DFT results

OFR2 run on Cd4SnSiO8 [P2/m, No. 10] (remark: doubtful: the cell and its end members may not have kept one structure) finished: alloy formation enthalpy from the Pbam parent compounds Cd2SnO4 and Cd2SiO4 = 23.19 meV/atom